Task: estimate the ωB97M-V//PBE0-D3(BJ) result for the gas-phase reaction Rh(MeCp)(cod) → Rh(MeCp) + cod (cod: 1,5-cyclooctadiene) (remark: not checked against measurements; unsure, as CCSD(T) disagrees).
Answer: bond dissociation enthalpy at 298 K 338.6 kJ/mol, Gibbs energy of reaction at 298 K and 1 bar 272 kJ/mol, Gibbs energy of reaction at 500 K and 1 bar 225 kJ/mol and Gibbs energy of reaction at 700 K and 1 bar 180 kJ/mol

Q: What does CCSD(T)//PBE0-D3(BJ) give for the gas-phase reaction GaMe(OH)2 → Ga(OH)2 + Me (remark: not checked against measurements)?
A: The bond dissociation enthalpy at 298 K is 323.4 kJ/mol.

Q: What does CCSD(T)//PBE0-D3(BJ) give for the gas-phase reaction ZrCl4(SMe2) → ZrCl4 + Me2S (remark: not checked against measurements)?
A: The bond dissociation enthalpy at 298 K is 74.1 kJ/mol.

Q: What does PBE0-D3(BJ) give for the gas-phase reaction Mo(OMe)6 → Mo(OMe)5 + OMe (remark: not checked against measurements)?
A: The bond dissociation enthalpy at 298 K is 206.9 kJ/mol and the reaction entropy at 298 K and 1 bar is 205 J/(mol K).